Calculated properties

gas-phase dissociative electron attachment e⁻ + SiMe2(OMe)2 → SiMe(OMe)2 + CH3⁻ | CCSD(T)//ωB97X-D3(BJ) (remark: not checked against measurements) | reaction threshold energy from thermochemistry at 0 K 4.03 eV
gas-phase dissociative electron attachment e⁻ + tmeda → (CH3)2NCHCH2N(CH3)2 + H⁻, parent molecule: tetramethylethylenediamine | ωB97M-V//ωB97X-D3(BJ) (remark: not checked against measurements) | reaction threshold energy from thermochemistry at 0 K 3.00 eV
dissociative electron attachment to gas-phase C2F3I yielding I⁻ and C2F3, parent molecule: trifluoroiodoethylene | ωB97M-V//ωB97X-D3(BJ) (remark: not checked against measurements) | reaction threshold energy from thermochemistry at 0 K -0.05 eV
the gas-phase dissociative electron attachment e⁻ + YHEt2 → YEt2⁻ (rearranged) + H | PBE0-D3(BJ)//ωB97X-D3(BJ) (remark: not checked against measurements) | reaction threshold energy from thermochemistry at 0 K 2.27 eV
gas-phase dissociative ionization e⁻ + GaMe2(acac) → GaMe2⁺ + acac + 2 e⁻, acac: acetylacetonato | ωB97M-V//ωB97X-D3(BJ) (remark: not checked against measurements) | reaction threshold energy from thermochemistry at 0 K 10.55 eV
gas-phase dissociative ionization e⁻ + tBuOH → tBu + OH⁺ + 2 e⁻, parent molecule: tert-butanol | PBE0-D3(BJ)//ωB97X-D3(BJ) | reaction threshold energy from thermochemistry at 0 K 16.78 eV
dissociative attachment (e + CoH → Co + H⁻, gas phase) | PBE0-D3(BJ)//ωB97X-D3(BJ) (remark: not checked against measurements) | reaction threshold energy from thermochemistry at 0 K 1.91 eV
electron ionization of gaseous SnH(OH)2 with neutral loss of SnH(OH) to leave OH⁺ and 2 free electrons | B2GP-PLYP-D3(BJ)//ωB97X-D3(BJ) (remark: not checked against measurements) | reaction threshold energy from thermochemistry at 0 K 15.26 eV
F⁺ fragment ion production via e⁻ + MnF3 → MnF2 + F⁺ + 2e⁻ in the gas phase | B2GP-PLYP-D3(BJ)//ωB97X-D3(BJ) (remark: not checked against measurements) | reaction threshold energy from thermochemistry at 0 K 20.30 eV
gas-phase DEA reaction WO2 + e⁻ → WO⁻ + O | PBE0-D3(BJ)//ωB97X-D3(BJ) (remark: not checked against measurements) | reaction threshold energy from thermochemistry at 0 K 5.70 eV
gas-phase DEA reaction RuH(PF3)2 + e⁻ → Ru(PF3)2⁻ + H | ωB97M-V//ωB97X-D3(BJ) (remark: not checked against measurements) | reaction threshold energy from thermochemistry at 0 K 0.88 eV
ionizing collision of an electron with a free CI molecule yielding C + I⁺ + 2e | B2GP-PLYP-D3(BJ)//ωB97X-D3(BJ) (remark: not checked against measurements) | reaction threshold energy from thermochemistry at 0 K 12.85 eV
gas-phase dissociative electron attachment e⁻ + Ru(EtCp)Et → Ru(EtCp)⁻ + C2H5 | B2GP-PLYP-D3(BJ)//ωB97X-D3(BJ) (remark: not checked against measurements; a ground state's spin is unsure) | reaction threshold energy from thermochemistry at 0 K 2.75 eV
the gas-phase dissociative electron attachment e⁻ + VO(NH2)2 → V(NH2)2 + O⁻ | ωB97M-V//ωB97X-D3(BJ) (remark: not checked against measurements; unsure, as CCSD(T) disagrees) | reaction threshold energy from thermochemistry at 0 K 4.91 eV
gas-phase dissociative electron attachment e⁻ + Ta(NtBu)Cl3 → TaCl3⁻ + NtBu | r²SCAN-D4//ωB97X-D3(BJ) (remark: not checked against measurements; a ground state's spin is unsure) | reaction threshold energy from thermochemistry at 0 K 4.85 eV
gas-phase dissociative electron attachment e⁻ + SnH3Me → SnH2Me⁻ + H | B2GP-PLYP-D3(BJ)//ωB97X-D3(BJ) (remark: not checked against measurements) | reaction threshold energy from thermochemistry at 0 K 1.48 eV
gas-phase ion-pair dissociation e⁻ + ReO2F → ReO2⁺ + F⁻ + e⁻ | B2GP-PLYP-D3(BJ)//ωB97X-D3(BJ) (remark: not checked against measurements; a ground state's spin is unsure) | reaction threshold energy from thermochemistry at 0 K 11.75 eV
gas-phase ion-pair formation e⁻ + InCl3(thf) → InCl3⁻ + THF⁺ + e⁻, thf: tetrahydrofuran | ωB97M-V//ωB97X-D3(BJ) (remark: not checked against measurements) | reaction threshold energy from thermochemistry at 0 K 7.99 eV
gas-phase ion-pair formation e⁻ + AsEt → As⁻ + C2H5⁺ + e⁻ | CCSD(T)//ωB97X-D3(BJ) (remark: not checked against measurements) | reaction threshold energy from thermochemistry at 0 K 9.52 eV
gas-phase ion-pair formation e⁻ + Co(CO)2(NO)(NCMe) → Co(CO)(NO)(NCMe)⁻ + CO⁺ + e⁻, NCMe: acetonitrile | r²SCAN-D4//ωB97X-D3(BJ) (remark: not checked against measurements) | reaction threshold energy from thermochemistry at 0 K 14.64 eV
gas-phase dissociative electron attachment e⁻ + BEt3 → BEt2 + C2H5⁻ | PBE0-D3(BJ)//ωB97X-D3(BJ) (remark: not checked against measurements) | reaction threshold energy from thermochemistry at 0 K 4.48 eV
gas-phase dissociative electron attachment e⁻ + SnH2(iPr) → SnH2⁻ + iPr | B2GP-PLYP-D3(BJ)//ωB97X-D3(BJ) (remark: not checked against measurements) | reaction threshold energy from thermochemistry at 0 K 0.28 eV
ion-pair production in the gas phase (e + HfCl3(NH2) → HfCl3⁺ + NH2⁻ + e) | PBE0-D3(BJ)//ωB97X-D3(BJ) (remark: not checked against measurements) | reaction threshold energy from thermochemistry at 0 K 11.76 eV
gas-phase dissociative ionization e⁻ + InH(NEt2) → In(NEt2) + H⁺ + 2 e⁻ | PBE0-D3(BJ)//ωB97X-D3(BJ) (remark: not checked against measurements) | reaction threshold energy from thermochemistry at 0 K 14.65 eV
neutral loss of CO on electron ionization of gaseous Co(CO)2(NO)(OH2) (products: Co(CO)(NO)(OH2)⁺ + CO + 2 e⁻) | ωB97M-V//ωB97X-D3(BJ) (remark: not checked against measurements; far from the other functionals; spin-contaminated) | reaction threshold energy from thermochemistry at 0 K 7.58 eV
dissociative electron capture by gaseous SnH(NH2) to form the SnH⁻ anion and neutral NH2 | CCSD(T)//ωB97X-D3(BJ) (remark: not checked against measurements) | reaction threshold energy from thermochemistry at 0 K 2.02 eV
gas-phase dissociative ionization e⁻ + MoCp(CO)3 → MoCp(CO)2 + CO⁺ + 2 e⁻ | r²SCAN-D4//ωB97X-D3(BJ) (remark: not checked against measurements) | reaction threshold energy from thermochemistry at 0 K 16.12 eV
gas-phase ion-pair dissociation e⁻ + TaCl5(C2H4) → TaCl4(C2H4)⁺ + Cl⁻ + e⁻ | r²SCAN-D4//ωB97X-D3(BJ) (remark: not checked against measurements) | reaction threshold energy from thermochemistry at 0 K 7.02 eV
gas-phase dissociative ionization e⁻ + GaCl(NEt2) → Ga(NEt2) + Cl⁺ + 2 e⁻ | B2GP-PLYP-D3(BJ)//ωB97X-D3(BJ) (remark: not checked against measurements) | reaction threshold energy from thermochemistry at 0 K 15.36 eV
the gas-phase dissociative ionization e⁻ + ReO2Cl → ReOCl⁺ + O + 2 e⁻ | ωB97M-V//ωB97X-D3(BJ) (remark: not checked against measurements) | reaction threshold energy from thermochemistry at 0 K 15.69 eV
FeBr⁺ + O + 2e⁻ channel in electron ionization of gaseous FeOBr | r²SCAN-D4//ωB97X-D3(BJ) (remark: not checked against measurements) | reaction threshold energy from thermochemistry at 0 K 12.94 eV
gas-phase dissociative ionization e⁻ + GaHEt → GaH + C2H5⁺ + 2 e⁻ | PBE0-D3(BJ)//ωB97X-D3(BJ) (remark: not checked against measurements) | reaction threshold energy from thermochemistry at 0 K 9.47 eV